First-principles data

MgBe<sub>7</sub>Te<sub>8</sub> (P2<sub>1</sub>3)
functional: MPB, on r2SCAN+rVV10 with the gap of HSE06
lower wavelength bound of a waveguide's anomalous-dispersion regime: 633 nm

K2HfSi3O9·H2O (P212121)
functional: DFT (r2SCAN)
ρ: 3.42 g/cm3
energy above the convex hull of competing phases: -3 meV/atom
atomization energy per atom: 5.81 eV/atom

Sr<sub>8</sub>Zr<sub>3</sub>TiGe<sub>4</sub>O<sub>24</sub> (Pm-3m)
functional: PBE0
ε<sub>∞</sub>: 4.00
minimum optical phonon frequency at q = 0: -81 1/cm
highest zone-centre phonon wavenumber with the longitudinal-optical (LO) correction: 866 1/cm

molybdenum diselenide (R3m)
functional: MPB, on r2SCAN with the gap of HSE06
remark: the shortest wavelength that was tried
lower wavelength bound of a waveguide's anomalous-dispersion regime: 1208 nm